DFT results

| compound | system | functional | remark | result |
|---|---|---|---|---|
| SiI$_{2}$N(CH$_{3}$)$_{2}$ on the Si-terminated ZrSi$_{2}$(021) surface (axes c < a < b) | - | rev-vdW-DF2 | some starts fell apart, so it may be short-lived | shortest N–Si bond length between adsorbate and surface 2.03 angstrom; shortest Si–Zr bond length between adsorbate and surface 2.64 angstrom; d$_{min}$(Si_ads-Si_surf) 2.75 angstrom; shortest I–Si bond length between adsorbate and surface 2.75 angstrom; shortest I–Zr bond length between adsorbate and surface 3.06 angstrom; longest intra-adsorbate C-N bond length 1.49 angstrom |
| pyridine adsorbed on amorphous Si3N4 with 4.3 F and 4.3 NH per nm² | coverage 0.86 per nm², intact | r²SCAN+rVV10 | one small patch, and a learned potential made the glass; the surface is metastable, as it has a lower form | shortest bond from adsorbate N to surface Si 2.12 angstrom |